First-principles data

At the PBEsol level, ScCu3In2O6 (P-3m1) (remark: doubtful) shows a static dielectric constant κ of 10.7.

At the PET-OMAD-S (machine-learned potential) level, CdHgZn<sub>2</sub>Se<sub>4</sub> (I-4, No. 82) shows an average volume per atom of 25.2 Å³/atom.

According to r²SCAN+D3(BJ), Nb2Se3Te (P-6m2) has a bulk modulus of 40 GPa.

At the HSE06 level, Ca<sub>2</sub>MgAl<sub>3</sub> (R-3m, No. 166) (remark: without LO-TO splitting) shows a top zone-centre optical mode of 347 cm⁻¹.

According to HSE06, ZrPtNiZn (I-4m2, No. 119) (remark: without LO-TO splitting) has a top zone-centre optical mode of 203 cm⁻¹.

According to HSE06, CoSb2-type iridium pernitride (uniaxial strain ε = -1.2% along [010]) has an average volume per atom of 8.9 Å³/atom.

At the PBEsol level, Ni<sub>2</sub>CuIn (P4/mmm, No. 123) shows a lowest zone-centre optic mode frequency (negative when imaginary) of 125.7 cm⁻¹, a 300 K lattice-scattering resistivity in the basal plane of 10.01 μΩ cm, a c-axis electron-phonon resistivity at 300 K of 4.897 μΩ cm, an e-ph coupling constant of 0.117 and an electron mean free path at 300 K of 21.98 nm.

At the PET-OMAD-S (machine-learned potential) level, In2Ga2AlAs5 (R3m) shows a G<sub>H</sub> of 29.52 GPa, a Hill-averaged Young's modulus of 75.87 GPa, an elastic modulus C<sub>11</sub> of 103.3 GPa, an elastic modulus C<sub>12</sub> of 38.98 GPa, an elastic modulus C<sub>13</sub> of 32.12 GPa and an elastic modulus C<sub>33</sub> of 116.5 GPa.